| Formula | Symmetry | Case | Functional | Result |
|---|---|---|---|---|
| La2PdScO6 | C2/m, monoclinic | - | r²SCAN | electron DOS effective mass 3.3 mₑ; electron effective density of states (Nc) at 300 K 1.5e+20 per cm³; separation between the lowest conduction band and the next one of the same spin 0.17 eV; hole effective mass mp* 8.8 mₑ; m*_DOS,h 11 mₑ; effective density of states for holes at T = 300 K 9.3e+20 per cm³ |
| Hf2PtAl3 | R-3m | - | r²SCAN | mean Bader atomic volume of hafnium 16.1 Å^3; mean Bader atomic volume of platinum 30.6 Å^3; mean Bader atomic volume of aluminum 12.7 Å^3 |
| La5V2O12 | C2, monoclinic | - | r2SCAN+U | fully spin-polarised energy range at the top of the valence band 1.26 eV; width of the fully spin-polarized energy window above the CBM 0.07 eV |
| NiNbO4 | P2/c, monoclinic | - | r2SCAN+U | shortest Ni–O bond length 1.88 angstrom; shortest Nb–O bond length 1.90 angstrom |
| Eu3GdV4O16 | C222, orthorhombic | 155Gd Mössbauer parameters | r²SCAN | δ(Gd) relative to the SmPd3 source 0.60 mm/s; quadrupole coupling eQV_zz at the Gd site 2.37 mm/s; Vzz at the Gd nucleus 5.38 ×10²¹ V/m²; Gd quadrupolar asymmetry parameter ηQ 0.29 |
| MgTi2Rh5B2 | P4/mbm | - | r²SCAN | V/N 13 Å³ per atom |
| Ba2SrFeO6 | Fm-3m, cubic | - | r2SCAN+U | V/N 15 Å³ per atom |
| LiHoGe | P-62m, hexagonal | - | r²SCAN | maximum ρλ over the transport axes 452 ×10⁻¹⁶ Ω m² |
| Ba2Ag(BO3)2 | C2/m, monoclinic | - | r²SCAN | electron DOS effective mass 8.2 mₑ; electron effective density of states (Nc) at 300 K 5.9e+20 per cm³; separation between the lowest conduction band and the next one of the same spin 3.54 eV; hole effective mass mp* 0.89 mₑ; m*_DOS,h 7.4 mₑ; effective density of states for holes at T = 300 K 5e+20 per cm³ |
| Hf7N8 | P-1, triclinic | - | r²SCAN | shortest Hf–N bond length 2.19 angstrom |
| Nb8Pt | I4/mmm, tetragonal | - | r²SCAN | real dielectric function ε1(633 nm) -11; absorptive part ε2 of the complex permittivity for 633 nm light 27 |
| SrMnTa2N4 | Cmcm, orthorhombic | - | r²SCAN | shortest Mn–N bond length 1.92 angstrom; shortest Ta–N bond length 2.02 angstrom; shortest Sr–N bond length 2.47 angstrom |